DFT results

According to HSE06//r2SCAN+rVV10, the reaction 1/2 I2(g) → I(surface) on initially bare Si(111), with adatoms and rest atoms (2×2), after adsorbing 1.3 I per nm² (1.53 nm² cell) (remark: r2SCAN+rVV10 missed its lab check on metals; a rebuilt layer, which a real surface needn't reach) has a ΔE_r averaged over coverage from 0 to this value of -1.96 eV.
At the RPA@PBEsol//r2SCAN+rVV10 level, the reaction HF(g) → HF(surface, split or whole) on structurally rearranged OH-functionalized amorphous SiO2 that has adsorbed 1.4 HF molecules per square nanometer (1.45 nm² cell) (remark: not checked against measurements; a rebuilt layer, which a real surface needn't reach; one patch of a glass that a learned potential made) shows a ΔE_r averaged over coverage from 0 to this value of -1.04 eV.
According to RPBE//r2SCAN+rVV10, the reaction HF(g) → HF(surface, split or whole) on bare SrO-terminated tetragonal SrTiO3(001) after adsorption of 2.5 HF per nm² (1.21 nm² cell) (remark: not checked against measurements) has a ΔE_r averaged over coverage from 0 to this value of -1.84 eV and a coverage-averaged reaction energy, 0.8 nm⁻² → this coverage of -1.78 eV.
According to RPBE//r2SCAN+rVV10, the reaction O(surface) + F2(g) → 2 F(surface) + 1/2 O2(g) on fluorinated monoclinic ZrO2(001) with a bridging F coverage of 7.5 per nm², in which 3.7 O per nm² have been replaced by 2 F each (1.07 nm² cell) (remark: not checked against measurements) has a ΔE_r averaged over coverage from 0 to this value of -4.22 eV.
At the RPBE//r2SCAN+rVV10 level, the reaction S(g) → S(surface) on Nb(110) surface carrying 19.6 adsorbed sulfur atoms per nm², with no termination before adsorption (0.92 nm² cell) (remark: r2SCAN+rVV10 missed its lab check; a rebuilt layer, which a real surface needn't reach) shows a ΔE_r averaged over coverage from 0 to this value of -4.88 eV.
At the RPBE//r2SCAN+rVV10 level, the reaction HCl(g) → HCl(surface, split or whole) on initially bare GaAs(110), after adsorbing 4.4 HCl per nm² (1.35 nm² cell) (remark: r2SCAN+rVV10 missed its lab check on metals) shows a ΔE_r averaged over coverage from 0 to this value of -0.81 eV and a coverage-averaged reaction energy, 2.2 nm⁻² → this coverage of -0.84 eV.
At the RPBE//r2SCAN+rVV10 level, the reaction HBr(g) → Br(surface) + 1/2 H2(g) on Ag(111) surface carrying 13.9 adsorbed bromine atoms per nm², with no termination before adsorption (0.86 nm² cell) (remark: r2SCAN+rVV10 missed its lab check; a rebuilt layer, which a real surface needn't reach) shows a ΔE_r averaged over coverage from 0 to this value of -0.30 eV.
According to HSE06//r2SCAN+rVV10, the reaction 1/2 I2(g) → I(surface) on I-covered InP(110) at a coverage of 12.2 I atoms/nm², starting from the clean surface (1.47 nm² cell) (remark: r2SCAN+rVV10 missed its lab check on metals; a lower structure may exist; a rebuilt layer, which a real surface needn't reach) has a ΔE_r averaged over coverage from 0 to this value of -0.65 eV and a coverage-averaged reaction energy, 10.9 nm⁻² → this coverage of -0.08 eV.
According to r2SCAN+rVV10, the reaction Cl(g) → Cl(surface) on initially bare Au(111), after adsorbing 13.7 Cl per nm² (0.87 nm² cell) (remark: this method missed its lab check; a rebuilt layer, which a real surface needn't reach) has a ΔE_r averaged over coverage from 0 to this value of -2.20 eV.
According to r2SCAN+rVV10, the reaction HF(g) → HF(surface, split or whole) on diamond(111), with one H on each top C atom, after adsorbing 6.8 HF per nm² (0.88 nm² cell) (remark: this method missed its lab check on metals; a rebuilt layer, which a real surface needn't reach) has a ΔE_r averaged over coverage from 0 to this value of 0.03 eV and a coverage-averaged reaction energy, 4.6 nm⁻² → this coverage of -0.51 eV.
According to RPBE//r2SCAN+rVV10, the reaction N(surface) + 3/2 F2(g) → 3 F(surface) + 1/2 N2(g) on initially bare GaN(10-10), after replacing 1.0 N per nm² by 3 F each (0.99 nm² cell) (remark: not checked against measurements) has a ΔE_r averaged over coverage from 0 to this value of -10.91 eV.
According to rev-vdW-DF2//r2SCAN+rVV10, the reaction H(surface) + HF(g) → F(surface) + H2(g) on Ge(111), with one H on each top Ge atom, after replacing 7.2 H per nm² by F (1.25 nm² cell) (remark: r2SCAN+rVV10 missed its lab check on metals) has a ΔE_r averaged over coverage from 0 to this value of -0.28 eV and a coverage-averaged reaction energy, 4.8 nm⁻² → this coverage of -0.15 eV.
At the HSE06//r2SCAN+rVV10 level, the reaction HCl(g) → HCl(surface, split or whole) on initially bare 4H-SiC(11-20) after adsorption of 0.9 HCl per nm² (1.07 nm² cell) (remark: r2SCAN+rVV10 missed its lab check on metals) shows a ΔE_r averaged over coverage from 0 to this value of -3.21 eV.
According to RPBE//r2SCAN+rVV10, the reaction 1/2 H2(g) → H(surface) on reconstructed, initially clean β-Si3N4(0001) surface with 12.0 adsorbed H atoms per nm² (1.50 nm² cell) (remark: not checked against measurements; a rebuilt layer, which a real surface needn't reach; its edge-sharing tetrahedra may be unusually reactive) has a ΔE_r averaged over coverage from 0 to this value of -1.04 eV and a coverage-averaged reaction energy, 9.3 nm⁻² → this coverage of -1.09 eV.
According to RPBE//r2SCAN+rVV10, the reaction S(g) → S(surface) on Ru(10-10) surface carrying 17.4 adsorbed sulfur atoms per nm², with no termination before adsorption (0.92 nm² cell) (remark: r2SCAN+rVV10 missed its lab check; a rebuilt layer, which a real surface needn't reach; r2SCAN+rVV10's magnetism here may be an artefact) has a ΔE_r averaged over coverage from 0 to this value of -3.82 eV.
According to r2SCAN+rVV10, the reaction O(surface) + F2(g) → 2 F(surface) + 1/2 O2(g) on clean rutile GeO2(110) surface after O → 2 F exchange at 0.9 O sites per nm² (1.07 nm² cell) (remark: not checked against measurements; sensitive to the slab's thickness) has a ΔE_r averaged over coverage from 0 to this value of -4.82 eV.
At the RPBE//r2SCAN+rVV10 level, the reaction HCl(g) → Cl(surface) + 1/2 H2(g) on Cl-covered ZrN(100) at a coverage of 14.3 Cl atoms/nm², starting from the clean surface (0.84 nm² cell) (remark: not checked against measurements; a rebuilt layer, which a real surface needn't reach; its electronic state is in doubt; the slab may be too thin; this coverage is unstable against its neighbours, or a lower structure was missed) shows a ΔE_r averaged over coverage from 0 to this value of -0.98 eV.
At the r2SCAN+rVV10 level, the reaction O(surface) + H2S(g) → S(surface) + H2O(g) on initially bare rutile TiO2(110), after replacing 0.9 O per nm² by S (1.15 nm² cell) (remark: not checked against measurements; sensitive to the slab's thickness) shows a ΔE_r averaged over coverage from 0 to this value of 0.69 eV.
According to RPBE//r2SCAN+rVV10, the reaction HBr(g) → HBr(surface, split or whole) on HBr-covered hexagonal La2O3(0001) (11.6 HBr per nm², starting from the bare surface) (1.20 nm² cell) (remark: not checked against measurements; a rebuilt layer, which a real surface needn't reach) has a ΔE_r averaged over coverage from 0 to this value of -1.53 eV and a coverage-averaged reaction energy, 7.5 nm⁻² → this coverage of -1.43 eV.
At the HSE06//r2SCAN+rVV10 level, the reaction 1/2 Cl2(g) → Cl(surface) on initially bare Si0.5Ge0.5(100), with buckled dimers (p(2×2)), after adsorbing 3.3 Cl per nm² (1.23 nm² cell) (remark: r2SCAN+rVV10 missed its lab check on metals; one random arrangement of the alloy) shows a ΔE_r averaged over coverage from 0 to this value of -2.44 eV and a coverage-averaged reaction energy, 1.6 nm⁻² → this coverage of -2.50 eV.